Calculated properties

cubic LaAu [Pm-3m, cubic]; DFT (LDA); ΔE_f -0.73 eV atom⁻¹
tetragonal TiZrSi2O8 [I-4, tetragonal]; MACE-MPA-0 (machine-learned potential); ΔE_f -3.02 eV atom⁻¹
trigonal CdZnO2 [P3m1, trigonal]; DFT-PBE; ΔE_f -1.18 eV atom⁻¹
Si3GeO8 [Cm]; SevenNet-0 (machine-learned potential); ΔE_f -2.31 eV atom⁻¹